Computed values

r²SCAN predicts that FeCoAl4 (C2/m) has a volume of 12.6 Å³ per atom.

GGA-PBEsol predicts that Ta3Fe3BiSb2 (P3m1) has a density of 12.37 g/cm³ and an energy above competing phases of 74 meV/atom.

r²SCAN predicts that CrNiC (P2_1/m) has a magnetic moment of 0.00 μB per atom.

r²SCAN predicts that In2AlN2 (P21) has a volume of 15.6 Å³ per atom.

r²SCAN predicts that CaAg2HfO4 (C2/c) has a formation energy of -2.32 eV per atom.

PBEsol+DMFT at 600 K with a fixed double counting gives NiPd5In2 (P4/nmm) a magnetic ions' share of the states at the poorer edge of the gap by DMFT, taken as 0 if there is no gap or a wide band sets it of 0.00 %.

r2SCAN+rVV10 gives La2MgSnTe6 (Pmm2) a density of 6.11 g/cm³, an energy above competing phases of 22 meV/atom, a cohesive energy of 4.10 eV/atom and a states at Fermi level of 0.12 per eV per atom.

r2SCAN+rVV10 gives ZnBe2S3 (C2) a formation energy of -1.13 eV per atom.

r2SCAN+rVV10 gives BaZr(BO3)2 (R-3) a magnetic moment of 0.00 μB per atom.

HSE gives LaNiSb (F-43m) a calculated least direct gap of 1.45 eV.

r²SCAN predicts that Al5N4 (P-3m1) has a density of 3.85 g/cm³, an energy above competing phases of 331 meV/atom, a cohesive energy of 5.24 eV/atom and a states at Fermi level of 0.04 per eV per atom.

r²SCAN predicts that Ga4O5 (Pc) has a density of 5.64 g/cm³, an energy above competing phases of 39 meV/atom and a cohesive energy of 4.75 eV/atom.

r2SCAN+rVV10 gives Bi4OTe3IF3 (P3m1) a calculated band gap of 1.60 eV.

r²SCAN gives Li2Cu2O3 (I4/mmm) a largest atomic moment of 0.40 μB, a magnetisation of 0.00 T, a size of the spin polarisation at Fermi level of 0.00 % and a lead of parallel spins over the best other order of -27.3 meV per magnetic atom.

PBEsol+DMFT at 600 K with a fixed double counting predicts that VCo3Be2 (Cmcm) (double counting: fixed, bands: pbesol, kelvin: 600) has a magnetic ions' share of the states at the poorer edge of the gap by DMFT, taken as 0 if there is no gap or a wide band sets it of 0.00 %.

r²SCAN predicts that Na7AgPd4Te8 (Pmn2_1) has a magnetic moment of 0.00 μB per atom.

r²SCAN predicts that MgAl2GeN4 (Pc) has a formation energy of -1.17 eV per atom.

r²SCAN gives RuTe2 (Pa-3) a shear modulus of 85 GPa and a Young's modulus of 207 GPa.

r²SCAN predicts that BaO (P4_2/mmc) has a formation energy of -2.42 eV per atom. Experimentally, BaO (cubic, Fm-3m) has a formation enthalpy of -548.1 kJ/mol (298 K).

r²SCAN predicts that ScCoB4 (Pbam) has a shear modulus of 185 GPa and a Young's modulus of 441 GPa.

GGA-PBEsol predicts that Mn9FeZnAl4B10 (Amm2) has a bulk modulus of 239 GPa.

r²SCAN gives Pd3C2 (C2/m) (remark: the magnetic order is undecided) a largest atomic moment of 0.33 μB, a magnetisation of 0.08 T, a size of the spin polarisation at Fermi level of 51 % and a lead of parallel spins over the best other order of 0.0 meV per magnetic atom.

r2SCAN+U gives InVO3 (Cc) a calculated band gap of 1.30 eV.

r²SCAN gives Fe6Zn (C2/m) a volume of 11.9 Å³ per atom.